Computed values

AgAuInPd [F-43m] was studied in MACE-MPA-0 (machine-learned potential) (remark: without LO-TO splitting), where its highest zone-center phonon equals 140 cm-1.

Nb6O16Pb [Amm2] was studied in MACE-MPA-0 (machine-learned potential) (remark: without LO-TO splitting), where its highest zone-center phonon equals 842 cm-1.

Within HSE06+D3(BJ), C28H16S2 [P2_1/c] (at 6 GPa) (remark: doubtful: the cell isn't fully relaxed; without LO-TO splitting) is found to have a highest zone-center phonon of 3360 cm-1.

Co7Ni3 [C2/m] was studied in SevenNet-l3i5 (machine-learned potential) (remark: without LO-TO splitting), where its highest zone-center phonon equals 284 cm-1.

Nb10Pb7 [P-31m] was studied in GGA-PBEsol (remark: without LO-TO splitting), where its highest zone-center phonon equals 235 cm-1.

In4La2RhSi2 [I4/mmm] was studied in MACE-MPA-0 (machine-learned potential) (remark: without LO-TO splitting), where its highest zone-center phonon equals 229 cm-1.

GeLi2MnSe4 [I-42m] was studied in PET-OMat-S (machine-learned potential) (remark: without LO-TO splitting), where its highest zone-center phonon equals 339 cm-1.

Within PET-OMat-S+D3(BJ) (machine-learned potential), Ga2SSeTe [Pm] (remark: without LO-TO splitting) is found to have a highest zone-center phonon of 369 cm-1.

Within GGA-PBEsol, Cd2PbSSe2 [Imm2] (remark: without LO-TO splitting) is found to have a highest zone-center phonon of 239 cm-1.

C51H33Cl3O4S4 [P1] (at 2 GPa) was studied in r²SCAN+D3(BJ) (remark: doubtful: the cell isn't fully relaxed; without LO-TO splitting), where its highest zone-center phonon equals 3250 cm-1.

In2Pd4SbSn [Pm] was studied in MACE-MPA-0 (machine-learned potential) (remark: doubtful: it relaxed to a cell whose proportions differ from the given one's by over 8%; without LO-TO splitting), where its highest zone-center phonon equals 163 cm-1.

AgSe2Y [C2/m] was studied in PET-OMAD-S (machine-learned potential) (remark: without LO-TO splitting), where its highest zone-center phonon equals 199 cm-1.